When the reaction HI* → H* + I* on Ru(0001) precovered with 1.9 (Cp) per nm² (1.59 nm² cell) is calculated with RPBE//rev-vdW-DF2 (remark: any barrier to entering the layer is left out), the transition-state energy relative to the gas-phase reactant is 0.25 eV.

We ran RPBE//rev-vdW-DF2 on the reaction MoH2(EtCp)2* → MoH2(cyclo[C(CHCH3)CHCHCHCH])(EtCp)* + H* on Mo(110) precovered with 9.1 O per nm² (slab area 1.75 × 10⁻¹⁴ cm² per cell) and found that its transition-state energy relative to the gas-phase reactant is 0.11 eV and its ΔETS relative to the clean surface (gas-phase reference for both) is 1.80 eV.